Computed values

r2SCAN+rVV10 gives a surface Y atom (bonded to 6 O, and to Cl of the adsorbate; 1.2 Å below the adsorbate-free surface's top heavy atom) beside the adsorbed product of the step O-H* + HfCl4 → O-HfCl3* + HCl on bixbyite-phase Y2O3(111) after hydroxylation, with 3.1 OH/nm² in bridging positions (0.52 nm⁻² coverage) (remark: the product may have lower forms) a shortest bond length Y-O of 2.24 Å, a longest bond length Y-O of 2.47 Å and a bond length Y-Cl (to the adsorbate) of 3.09 Å.